Calculated properties

Within DFT-r2SCAN, TiTa<sub>4</sub>Nb [#164] is found to have a net magnetic moment μ of 0.12 Bohr magnetons per atom.